Calculated properties

GaIn₃SSe₃, sheet; PBE; ionization energy 5.98 eV
MoS₂, sheet, +0.5% uniaxial strain in its plane, at right angles to a shortest lattice vector; PBE; ionization energy 5.91 eV
CAsH₆F, sheet; PBE (remark: doubtful); ionization energy 6.60 eV
GeSe, sheet; LDA; ionization energy 4.40 eV
MoSe₄W, sheet, +2.4% uniaxial strain along a shortest lattice vector, other dimensions held; HSE06@PBE; ionization energy 5.37 eV
HgSe₂Sn, sheet; PBEsol; ionization energy 5.51 eV
HfS₄Sn, sheet; MS2; ionization energy 6.93 eV
Sn3S4Se2, sheet, +0.5% biaxial strain in its plane; PBE (remark: doubtful); ionization energy 6.01 eV
BiIn₃Se₂Te₄, sheet; r2SCAN (remark: doubtful); ionization energy 5.70 eV
As₂Se₃, sheet, -1.2% uniaxial strain in its plane, at right angles to a shortest lattice vector; r2SCAN; ionization energy 5.38 eV
BiITe, sheet, -0.75% biaxial strain in its plane; HSE06@PBE (remark: doubtful); ionization energy 5.95 eV
As₂S₃, sheet; PBEsol+D3(BJ); ionization energy 5.61 eV
Sb8Se6Te5S, sheet, +1% biaxial strain in its plane; LDA (remark: doubtful); ionization energy 4.74 eV
GeSb₂Te₄, sheet, +2% biaxial strain in its plane; PBE (remark: doubtful); ionization energy 4.68 eV
O₄PbSn₃, sheet; vdW-DF-cx (remark: doubtful); ionization energy 5.05 eV
PbP, sheet; rev-vdW-DF2; ionization energy 5.47 eV
Hf₂S₃Se, sheet; PBEsol; ionization energy 5.93 eV
ZrSSe, sheet, +0.8% biaxial strain in its plane; PBEsol (remark: doubtful); ionization energy 5.81 eV
GaCl3, sheet, on the lattice of ScCl3; PW91; ionization energy 7.94 eV
LuTaS2Se2, sheet; HSE03 (remark: doubtful); ionization energy 6.35 eV
GaS, sheet; MS2; ionization energy 6.49 eV
AsCrS₄, sheet; SCAN (remark: not the ground state); ionization energy 6.37 eV
BrGe₂P, sheet, +2.4% biaxial strain in its plane; PBE; ionization energy 5.47 eV
CdCl₄Zn, sheet, +0.5% biaxial strain in its plane; HSE06; ionization energy 8.87 eV
CrMoO₆, sheet; LDA (remark: doubtful); ionization energy 8.51 eV
Sb₂Se₃, sheet, -2% biaxial strain in its plane; MS2; ionization energy 5.24 eV
SbScSe₂Te, sheet; MS2 (remark: doubtful); ionization energy 4.72 eV
BiSb₃Te₆, sheet; HSE06@PBE; ionization energy 5.13 eV
HfS₄Zr, sheet; PW91; ionization energy 6.49 eV
CdO₂Sn, sheet; PBE+D3 (remark: doubtful); ionization energy 3.60 eV
MoTe₄W, sheet, +1% biaxial strain in its plane; RPBE; ionization energy 4.72 eV
Sb₂Te₃, sheet, -2% biaxial strain in its plane; r2SCAN; ionization energy 4.88 eV